Computed values

Calculations on niobium on the zirconium site (Nb_{Zr}) in SnZrS3 (No. 62) (in the growth environment that most promotes this defect) with r2SCAN+rVV10 with HSE06 band edges yield an E_form at the VBM (q = +1) of 0.01 eV, an E_form at the VBM (q = 0) of 0.89 eV, an E_form at the VBM (q = -1) of 2.09 eV, an E_form at the VBM (q = -2) of 3.50 eV and an E_form at the VBM (q = -3) of 5.45 eV. Calculations on BaAl2O7B2 (10-14) (No. 155) (terminated by AlO over O) with DFT (r2SCAN) yield a displacement of surface aluminum atoms away from the middle of the slab of -0.50 angstrom and a displacement of surface oxygen atoms away from the middle of the slab of 0.06 angstrom. Calculations on the Ca–Hf antisite pair in HfCa6O8 (No. 225) (charge: 0) with DFT (r2SCAN) yield an antisite pair formation energy (nearby sites) of 2.06 eV. Calculations on the titanium–nitrogen complex (Ti_{Ga}–N_{O}) in monoclinic Ga2O3 with DFT (r2SCAN) (remark: N_O–Ti_Ga(+4) may not be converged) yield an Eb (N_{O}³⁺ + Ti_{Ga}⁺ ⇌ (N_{O}–Ti_{Ga})⁴⁺, > 0 is attractive) of -1.53 eV. Calculations on silicon on the gallium site (Si_{Ga}) in GaInZn3O6 (No. 160) (in the growth environment that most promotes this defect) with r2SCAN with HSE06 band edges yield an E_form at the VBM (q = +1) of -1.69 eV and an E_form at the VBM (q = 0) of 1.07 eV. With DD-RSH-CAM, we obtain for boron on the arsenic site (B_{As}) in K3BAs2 (No. 15) an ε(0/-) − Ev of 2.01 eV and an Ec − ε(0/-) of 0.79 eV. With DFT (r2SCAN), we obtain for vacancy-mediated indium diffusion on the silicon sublattice in Si (-1 charge state) (remark: In r2SCAN, at the lowest form, the triplet lies only +0.02 eV from the closed shell before it relaxes, and it has a path only in the smaller cell; this method missed its lab check) a 3D migration barrier of 2.16 eV. With hybrid DFT (HSE06), we obtain for N vacancy in SrWON2 (P1) (site 1a at 0.26 0.71 0.74) (remark: further charges may be stable) an ε(3+/+) − Ev of 1.04 eV, an Ec − ε(3+/+) of 0.37 eV, an ε(+/0) − Ev of 1.41 eV and an Ec − ε(+/0) of 0.00 eV. Calculations on C32H24N2O8Rh2 (0 0 1) (No. 12) (terminated by H over C, 2 H, 2 C, 2 C, 2 H, C, H, C, C, 2 H and C2O2) with r2SCAN+rVV10 yield a directionally averaged tensile surface stress of 0.0 N/m. Calculations on the titanium–lanthanum complex (Ti_{Al}–La_{Al}) in sapphire (Al2O3) with hybrid DFT (HSE06) yield an ε(0/-) − Ev of 6.15 eV, an Ec − ε(0/-) of 1.96 eV, an ε(-/2-) − Ev of 8.02 eV and an Ec − ε(-/2-) of 0.09 eV. Calculations on tin on the indium site (Sn_{In}) in ordered In0.5Ga1.5O3 (No. 2) (in the growth environment that most promotes this defect) with r2SCAN with HSE06 band edges yield a midgap formation energy of -1.28 eV. With r2SCAN+rVV10, we obtain for AgBS2 (1 1 -1) (No. 15) (terminated by S over Ag) a directionally averaged tensile surface stress of 0.1 N/m. Calculations on a selenium interstitial (Se_{i}) in Ba3P2Se8 (No. 14) with DD-RSH-CAM yield an ε(2+/0) − Ev of 0.68 eV, an Ec − ε(2+/0) of 1.77 eV, an ε(0/2-) − Ev of 2.00 eV and an Ec − ε(0/2-) of 0.45 eV. With DFT (r2SCAN), we obtain for Fe2ZrSi2 (1 0 1) (No. 139) (terminated by Si over Fe) a directionally averaged tensile surface stress of 0.6 N/m. With hybrid DFT (HSE06), we obtain for RbH2PO3 (1 0 0) (No. 14) (terminated by H over HO, P (out of RbPO), a half layer of O, RbO (out of RbPO), H and O, from the bulk band edges) an IP of 6.7 eV. With DFT (r2SCAN), we obtain for the (100) surface of PtCu3 (Pm-3m) (ending in PtCu over 2 Cu and, on the other side, ending in 2 Cu over PtCu) an averaged surface energy E_surf of 1.91 J m⁻² and a directionally averaged mean tensile surface stress f of 2.1 N/m.